{"formula": "low-density a-InGaZnO₄ (ρ = 4.75 g/cm³)", "case": "Ga atom (bonded to 4 O at 1.80 to 1.88 Å) (the higher in coupling of 2 such), melt-quench model no. 4, without defects", "xc": "LAK on r²SCAN geometries", "remark": "such values missed their lab check; a learned potential made the glass", "⁷¹Ga C_Q [MHz]": -15.9}
{"formula": "amorphous-phase Ga₂O₃", "case": "Ga atom (bonded to 4 O; 3.96 Å from the defect) at an O vacancy holding one H (charge -1; as H on metal; the missing O was bonded to 3 Ga; nearest metals Ga at 1.6 Å, Ga at 1.9 Å, Ga at 2.4 Å, Ga at 3.2 Å and Ga at 3.5 Å)", "xc": "HSE06 on r²SCAN geometries", "remark": "such values missed their lab check; a learned potential made the glass; metals trap two of the electrons, and in HSE06 such forms are almost never as stable as charge +1", "⁷¹Ga C_Q [MHz]": -13.3}
{"formula": "In-Ga-Zn oxide (amorphous, 1:4:1 metal atomic ratio)", "case": "Ga atom (bonded to 4 O; 2.77 Å from the defect) at an O vacancy holding one H (charge -1; as H on metal; the missing O was bonded to 1 In and 2 Ga; nearest metals Ga at 1.5 Å, In at 1.6 Å, Ga at 2.3 Å, Ga at 3.3 Å and Zn at 3.6 Å)", "xc": "r2SCAN", "remark": "such values missed their lab check; a learned potential made the glass; metals trap two of the electrons, and in HSE06 such forms are almost never as stable as charge +1", "⁷¹Ga C_Q [MHz]": 16.1, "electric-field-gradient (EFG) asymmetry η": 0.66}
{"formula": "In-Ga-Zn oxide (amorphous, 1:3:2 metal atomic ratio)", "case": "Ga atom (with a share of the trapped electrons; neighbours O at 1.83, 1.88 and 1.95 Å; nearest metal Ga at 2.87 Å; 1.61 Å from the defect) at an O vacancy (charge 0; the missing O was bonded to 2 Ga and 1 Zn; nearest metals Ga at 1.6 Å, Ga at 1.7 Å, Zn at 1.8 Å, Ga at 3.7 Å and Zn at 3.9 Å)", "xc": "HSE06 on r²SCAN geometries", "remark": "such values missed their lab check; a learned potential made the glass", "⁷¹Ga C_Q [MHz]": 15.0, "electric-field-gradient (EFG) asymmetry η": 0.74}
{"formula": "In-Ga-Zn oxide (amorphous, 1:2:1 metal atomic ratio)", "case": "Ga atom (bonded to 5 O and 1 H; to 5 O without the defect; 1.96 Å from the defect) at an O vacancy holding two H (charge 0; as two H on metals; the missing O was bonded to 1 Ga and 3 Zn; nearest metals Zn at 1.7 Å, Zn at 1.9 Å, Zn at 1.9 Å, Ga at 2.4 Å and In at 3.5 Å)", "xc": "r2SCAN", "remark": "such values missed their lab check; a learned potential made the glass; includes a lasting rearrangement of the glass", "⁷¹Ga C_Q [MHz]": 23.0, "electric-field-gradient (EFG) asymmetry η": 0.44}